DFT results

In experiments on CaTiO3 (Pnma), the band gap is 3.5 eV (approximate value). HSE06 gives orthorhombic CaTiO₃ in Pnma a calculated band gap of 3.95 eV.